Calculated properties

HISS predicts that V_O near the amorphous-Al<sub>2</sub>O<sub>3</sub>/SnO(001) interface (0.8 Å into the amorphous Al2O3 from interface 2, at a site bonded to 2 Al) (remark: one site in one model; shallow levels aren't counted; includes a wider rearrangement of the stack; a lower structure may be missing) has a q(E<sub>F</sub> = E<sub>VBM</sub>), SnO of 2 e and a stable charge q at the SnO conduction-band edge Fermi level position of 0.00 e.